Computed values

| compound | symmetry | case | theory | result |
|---|---|---|---|---|
| ZrAsTe | Immm | pair: As Te | PET-MAD, in a cluster expansion on structures that the potential relaxed and DFT didn't | order–disorder Tc (MLIP cluster expansion) 3290 K; antisite fraction at 1000 K from an MLIP-based cluster expansion 0.5 %; ordering energy ΔE_ord (CE trained on ML potential energies) 132 meV per atom |
| HfTa5Mo6 | Immm | pair: Mo Ta | PET-MAD, in a cluster expansion on structures that the potential relaxed and DFT didn't | order–disorder Tc (MLIP cluster expansion) 1760 K; temperature of complete disorder from a cluster expansion fitted to a machine-learned potential 3310 K; antisite fraction at 1000 K from an MLIP-based cluster expansion 1.7 %; ordering energy ΔE_ord (CE trained on ML potential energies) 91 meV per atom |